Computed values

orthorhombic La2Ir2O7 (space group Cmc21) by r²SCAN => computed energy gap 0.00 eV
antifluorite Rb2O (space group Fm-3m) by HSE06+D3 => computed energy gap 2.93 eV
rhombohedral Hf2TeS3 (space group R-3m) by HSE06 => computed energy gap 0.46 eV
monoclinic Cs6InAs3 (space group P21/m) by HSE06 => computed energy gap 1.40 eV
monoclinic Na4YNbO6 (space group C2) by PBEsol => computed energy gap 3.86 eV
MoGaAl (space group Fdd2) by HSE06 => computed energy gap 0.00 eV
cubic Ru2ZrGe (space group Fm-3m) by r²SCAN+rVV10 => computed energy gap 0.13 eV
tetragonal TlGaO2 (space group I-42d) by HSE06 => computed energy gap 3.47 eV
Zn24Be3S26 (space group Cm) by HSE06 => computed energy gap 2.60 eV
cubic Cs2NaYH6 (space group Fm-3m) by HSE06 => computed energy gap 3.93 eV
trigonal Ba2SrMg2Cu2P4 (space group P-3m1) by HSE06 => computed energy gap 0.80 eV
tetragonal Li2CeCl6 (space group P42/mnm) by HSE06 => computed energy gap 2.72 eV
Cs2Cu2TiSnO6 (space group P2/c) by HSE06 => computed energy gap 2.55 eV
Cd2Al4Cr6Te15 (space group P31m) by r²SCAN+rVV10 => computed energy gap 0.00 eV
cubic GaTaF6 (space group Ia-3) by HSE06 => computed energy gap 5.30 eV
YNiSn3 (space group Cmmm) by r²SCAN => computed energy gap 0.00 eV